Compound & Symmetry & Method & Result \\
\hline
K2Ca2BiP & P4mm & r2SCAN+rVV10 & hole mass (in the ab plane) 1.2 m_e \\
MgMn8Si10O30 & P1 & r2SCAN+U & hole mass (at 6° from a) 5.7 m_e; hole mass (at 11° from b) 12 m_e \\
C15H10ClNOS2 & P-1 & r2SCAN+rVV10 & hole mass (along b) 3.5 m_e; hole mass (at 8° from [101]) 26 m_e \\
K2Ni(CO3)2 & R-3m & r2SCAN+U & hole mass (in the ab plane) 1.4 m_e; hole mass (along c) 27 m_e \\
Cu2CrSe4 & P-42m & r2SCAN+rVV10 & hole mass (in the ab plane) 0.47 m_e; hole mass (along c) 32 m_e \\
BaIn2O4 & Pnma & r2SCAN meta-GGA & hole mass (along c) 2.9 m_e; hole mass (along b) 4.6 m_e; hole mass (along a) 7.8 m_e \\
NiF2 & Pbcn & r2SCAN+U & hole mass (along c) 4.8 m_e; hole mass (along a) 6.4 m_e; hole mass (along b) 6.7 m_e \\
Li2SrPuO6 & R-3 & r2SCAN meta-GGA & hole mass (in the ab plane) 4.5 m_e; hole mass (along c) 7.5 m_e \\
C8H9N3 & P2_1/c & r2SCAN+rVV10 & hole mass (at 32° from [101]) 9.5 m_e; hole mass (at 20° from [10−1]) 11 m_e; hole mass (along b) 17 m_e \\
BaSnSiSe4 & P2_1/m & r2SCAN+rVV10 & hole mass (at 2° from [101]) 0.91 m_e; hole mass (along b) 1.3 m_e; hole mass (at 12° from [10−1]) 5.4 m_e \\
K5AuO2Te & P4/mmm & r2SCAN+rVV10 & hole mass (in the ab plane) 3.0 m_e; hole mass (along c) 4.9 m_e \\
Rb3TlPu2O9 & P-3m1 & r2SCAN meta-GGA & hole mass (in the ab plane) 4.2 m_e; hole mass (along c) 1.3 m_e \\
Ba5Hf4S13 & I4/mmm & r2SCAN+rVV10 & hole mass (in the ab plane) 1.2 m_e; hole mass (along c) 6.8 m_e \\
Tl3TbAc2Te6 & C2/m & r2SCAN+rVV10 & hole mass (at 8° from the normal to the ab plane) 0.24 m_e; hole mass (across that direction) 0.30 m_e \\
NaUIBr4 & C2/m & r2SCAN+U & hole mass (at 5° from [101]) 15 m_e \\
La2AsN & P2/c & r2SCAN+rVV10 & hole mass (at 18° from a) 0.43 m_e; hole mass (at 18° from the normal to the ab plane) 0.47 m_e; hole mass (along b) 0.79 m_e \\